{"formula": "the reaction HCOOH* → COOH* + H* on Ru(0001) precovered with 11.8 F per nm²", "case": "1.02 nm² cell", "xc": "harmonic transition-state theory on optB88-vdW//rev-vdW-DF2", "remark": "the same calculation in rev-vdW-DF2 missed its lab check on clean surfaces' barriers; any barrier to entering the layer is left out", "log10(sr) at 300 °C, with sr the reactive sticking coefficient without blocking by the layer": -7.2}